Computed values

Q: What does a calculation of effective masses (r2SCAN on HSE06's structure, without spin-orbit coupling) give for K2AgSb in Cmcm?
A: The hole effective mass in the lightest direction is 1.66 mₑ, the maximum eigenvalue of the hole effective-mass tensor is 2.24 mₑ, the vertical energy spacing from the valence band edge to the next band below is 0.56 eV, the minimum interband spacing to the next-higher band over near-edge electron states is 0.19 eV, the closest approach in energy of the top valence band to the next lower band around the VBM is 0.33 eV and the average effective mass of the heavier carrier (r2SCAN) is 1.86 mₑ.

Task: estimate the r2SCAN result for Li2CaCu2As2 in R-3m.
Answer: electrical resistivity at 300 K 65 μΩ-cm

Task: estimate the HSE06 result for double perovskite WMgBa2O6.
Answer: calculated E_gap 4.3 eV

Task: estimate the r2SCAN result for hexagonal MoNbB4 in P6/mmm.
Answer: volume per atom 9 Å³/atom

Task: estimate the PBE result for InZr2C MAX phase (wavelength: 633, thickness: 10).
Answer: C*ab 6, integrated solar absorptance A_sol of an optically flat surface 48 %, luminous transmittance in daylight (10 nm film) 24 %, width of the hyperbolic energy window 0.00 eV and absolute reflectance anisotropy between polarizations at 633 nm 4 points

Q: What does r2SCAN give for orthorhombic Cs2Te3 in Cmc2_1?
A: The density is 4.58 g/cc, the decomposition energy (negative if stable) is -25 meV per atom and the cohesive energy of the solid is 2.56 eV/atom.

Q: What does r2SCAN, from the optical spectrum give for ThRu2SiC in Cmcm?
A: The conduction-electron plasma energy is 3.07 eV.

Q: What does r2SCAN give for orthorhombic ZnMgNF in Pmc2_1?
A: The net magnetic moment μ is 0.0 μ_B/atom.